First-principles data

the study of doping limits (r²SCAN+rVV10, against HSE06's band edges) predicts that Ga2ZrSe4 [P3m1] has an n-type dopability limit below the conduction-band minimum (CBM) of -2.36 eV.
the study of doping limits (r²SCAN, against HSE06's band edges) predicts that c-trizirconium tetranitride has an n-type dopability limit below the conduction-band minimum (CBM) of -0.10 eV and a p-type Fermi level limit above Ev of 0.20 eV.
the study of doping limits (r²SCAN, against HSE06's band edges) gives LuO3Rh perovskite an n-type dopability limit below the conduction-band minimum (CBM) of 0.76 eV and a p-type Fermi level limit above Ev of -1.06 eV.
the study of doping limits (r²SCAN+rVV10, against HSE06's band edges) predicts that BeCl5Tl3 [I4/mcm] has an n-type dopability limit below the conduction-band minimum (CBM) of 1.26 eV and a p-type Fermi level limit above Ev of 0.62 eV.
the study of doping limits (r²SCAN, against HSE06's band edges) predicts that In7O12Sc [R3] has an n-type dopability limit below the conduction-band minimum (CBM) of -1.53 eV.
the study of doping limits (r²SCAN+rVV10, against HSE06's band edges) predicts that ordered TlGa0.5Al0.5Te2 [I-42m] has an n-type dopability limit below the conduction-band minimum (CBM) of -0.21 eV.
the study of doping limits (r²SCAN, against HSE06's band edges) gives BT2 [C2] an n-type dopability limit below the conduction-band minimum (CBM) of -0.32 eV.
the study of doping limits (r²SCAN, against HSE06's band edges) gives tetraboron carbide [Cm] an n-type dopability limit below the conduction-band minimum (CBM) of 2.33 eV and a p-type Fermi level limit above Ev of -0.58 eV.
the study of doping limits (r²SCAN, against HSE06's band edges) gives scheelite erbium vanadate an n-type dopability limit below the conduction-band minimum (CBM) of -0.31 eV, a p-type Fermi level limit above Ev of 1.23 eV and a lesser of the p-type doping limit above EV and the n-type doping limit below EC of -0.31 eV.
the study of doping limits (r²SCAN, against HSE06's band edges) predicts that BaGa4O7 [C2/c] has an n-type dopability limit below the conduction-band minimum (CBM) of -0.22 eV.
the study of doping limits (r²SCAN, against HSE06's band edges) gives HfZr2N4 [Cmcm] an n-type dopability limit below the conduction-band minimum (CBM) of -1.32 eV, a p-type Fermi level limit above Ev of 0.50 eV and a higher of the two doping limits, each measured into the gap from its band edge of 0.50 eV.
the study of doping limits (r²SCAN+rVV10, against HSE06's band edges) predicts that GaMg2NaTe4 [Pc] has an n-type dopability limit below the conduction-band minimum (CBM) of 0.84 eV, a p-type Fermi level limit above Ev of 0.97 eV and a lesser of the p-type doping limit above EV and the n-type doping limit below EC of 0.84 eV.